Calculated properties

optB88-vdW predicts that ordered WSe1.5Te0.5 (space group P3m1) (-3% axial strain in the [11-20] direction) has a reciprocal of the direction-averaged inverse hole effective mass of 1.097 m_e, a strain energy per atom of 10.99 meV per atom and a uniaxial stress σ (positive in tension) of -5.319 GPa. DFT-LDA predicts that ordered AlSe0.5S0.5 (space group R3m) has a reciprocal of the direction-averaged inverse hole effective mass of 0.473 m_e. rev-vdW-DF2 predicts that SnPtS2Se2 (space group P-3m1) (remark: doubtful: the gap is so narrow that the bands may be inverted) has a reciprocal of the direction-averaged inverse hole effective mass of 0.895 m_e. r²SCAN predicts that SnSi2GeO8 (space group C2) has a reciprocal of the direction-averaged inverse hole effective mass of 3.408 m_e. GGA-PBE gives Li2PdP2O7 (space group Imma) (+2.25% axial strain in the [100] direction) (remark: doubtful) a reciprocal of the direction-averaged inverse hole effective mass of 1.492 m_e. DFT-LDA gives Sn3SSe5 (space group P3m1) a reciprocal of the direction-averaged inverse hole effective mass of 0.553 m_e. rVV10 gives ordered W0.25Mo0.75O3 (space group Pm) (+0.5% (001) biaxial strain) a reciprocal of the direction-averaged inverse hole effective mass of 1.865 m_e, a strain energy per atom of 0.498 meV per atom and a mean biaxial stress (tension positive) of 1.162 GPa. r²SCAN gives PbMgSSe (space group Pmm2) (remark: doubtful) a reciprocal of the direction-averaged inverse hole effective mass of 0.641 m_e. GGA-PBE predicts that CuCl (space group F-43m) (on the lattice of CuBr) (remark: doubtful: the gap is so narrow that the bands may be inverted) has a reciprocal of the direction-averaged inverse hole effective mass of 0.786 m_e. When unstrained CuCl (F-43m) is measured, the hole mass is 2 m_e (from emission band temperature shift, exciton-electron collision emission). GGA-PBEsol gives BAlN2 (space group P3m1) a reciprocal of the direction-averaged inverse hole effective mass of 0.913 m_e. LDA (VWN) gives K2Ca2Cl5Br (space group Cmmm) (remark: doubtful) a reciprocal of the direction-averaged inverse hole effective mass of 1.539 m_e. GGA-PBE gives Sr3Ti2SnO9 (space group P4/mmm) (remark: doubtful) a reciprocal of the direction-averaged inverse hole effective mass of 1.157 m_e. r²SCAN+D3(BJ) gives SrCaTi2O6 (space group I-42m) (shear strain of +1.5% between the [100] and [001] directions) (remark: doubtful) a reciprocal of the direction-averaged inverse hole effective mass of 1.922 m_e. r²SCAN predicts that TiWO5 (space group Pm) (-2% (001) biaxial strain) has a reciprocal of the direction-averaged inverse hole effective mass of 1.833 m_e and a mean biaxial stress (tension positive) of -9.410 GPa. mBJ gives ZrO2 (space group P42/nmc) (remark: doubtful) a reciprocal of the direction-averaged inverse hole effective mass of 1.512 m_e. GGA-PBEsol predicts that Mg2ZrO4 (space group Imma) (+1% axial strain in the [010] direction) (remark: doubtful) has a reciprocal of the direction-averaged inverse hole effective mass of 1.706 m_e. mBJ predicts that In3PAs2 (space group P3m1) has a reciprocal of the direction-averaged inverse hole effective mass of 0.152 m_e. PBE+D3(BJ) gives ordered GaTe0.5Se0.5 (space group P-6m2) (P-6m2-type order, 5% pairs of dissimilar atoms) a reciprocal of the direction-averaged inverse hole effective mass of 0.145 m_e and a configurational energy relative to the ordered P-6m2 structure containing 30% unlike pairs of -0.334 meV per atom. GGA-PBE gives InSc2AlN4 (space group P-4m2) (-2.25% axial strain in the [100] direction) a reciprocal of the direction-averaged inverse hole effective mass of 1.056 m_e, a strain energy per atom of 3.478 meV per atom and a uniaxial stress σ (positive in tension) of -3.580 GPa. rVV10 gives CdSn5S6 (space group Pm) (+1.5% (010) biaxial strain) a reciprocal of the direction-averaged inverse hole effective mass of 0.467 m_e, a strain energy per atom of 1.909 meV per atom and a mean biaxial stress (tension positive) of 0.777 GPa. r²SCAN predicts that ZrSiO4 (space group I41/amd) has a reciprocal of the direction-averaged inverse hole effective mass of 2.394 m_e. GGA-PBEsol predicts that a free-standing 2D crystal of MoSeTe (uniaxial strain of +0.75% in the sheet plane, transverse to the shortest primitive vector) has a reciprocal of the direction-averaged inverse hole effective mass of 0.803 m_e. WC gives Ba2ZrPbO6 (space group P4/mmm) (remark: doubtful) a reciprocal of the direction-averaged inverse hole effective mass of 1.193 m_e. GGA-PBE predicts that InGa5N6 (space group R3) (-0.8% (11-20) biaxial strain) has a reciprocal of the direction-averaged inverse hole effective mass of 0.384 m_e, a strain energy per atom of 1.698 meV per atom and a mean biaxial stress (tension positive) of -2.642 GPa. GGA-PBEsol predicts that K3NaCr2O8 (space group P-3m1) (-1% biaxial strain in the (10-10) plane) (remark: doubtful) has a reciprocal of the direction-averaged inverse hole effective mass of 3.413 m_e. GGA-PBE gives Ca2ZrPbO6 (space group Fm-3m) (remark: doubtful) a reciprocal of the direction-averaged inverse hole effective mass of 1.272 m_e. r²SCAN gives Sn2GeSiO8 (space group P1) a reciprocal of the direction-averaged inverse hole effective mass of 1.483 m_e and an energy relative to the P2/m ordering of -12.61 meV per atom. RPBE predicts that Sr3MgNb2O9 (space group P-3m1) (remark: doubtful) has a reciprocal of the direction-averaged inverse hole effective mass of 1.297 m_e. GGA-PBE predicts that a free-standing 2D crystal of Bi2InSbTe6 has a reciprocal of the direction-averaged inverse hole effective mass of 0.564 m_e. r²SCAN gives MgO (space group Fm-3m) (+2% biaxial strain in the (001) plane) a reciprocal of the direction-averaged inverse hole effective mass of 0.879 m_e, a strain energy per atom of 7.244 meV per atom and a mean biaxial stress (tension positive) of 6.308 GPa. GFN1-xTB (tight binding) predicts that a free-standing 2D crystal of ZrSSe has a reciprocal of the direction-averaged inverse hole effective mass of 0.484 m_e. GFN1-xTB (tight binding) gives Mo4SSe7 (space group Pm) (+2.4% uniaxial strain along [100], other dimensions held) (remark: doubtful: it relaxed to a cell whose proportions differ from the given one's by over 8%) a reciprocal of the direction-averaged inverse hole effective mass of 1.258 m_e, a strain energy per atom of 4.388 meV per atom and a uniaxial stress σ (positive in tension) of 2.848 GPa.